Crystal	Case	Method	Remark	ΔE_el for the reaction [eV]	Reaction free energy at 200 °C with each gas at 1 bar [eV]	Reaction free energy at 300 °C with each gas at 1 bar [eV]	Reaction free energy at 400 °C with each gas at 1 bar [eV]
the reaction Ru(acac)2(CO)2(g) + 8 O2(g) → Ru(s) + 10 CO2(g) + 2 CO(g) + 7 H2(g)	acac: acetylacetonate	optB88-vdW//rev-vdW-DF2	this method missed its lab check, putting depositions too far uphill	-27.96	-35.20	-36.44	-37.69
the reaction MoO2F2(g) + 8/3 BH3(g) → Mo(s) + 2/3 BF3(g) + 2 BH2OH(g) + H2(g)	-	r2SCAN+rVV10//rev-vdW-DF2	this method missed its lab check, putting depositions too far uphill	-5.46	-5.08	-5.05	-5.02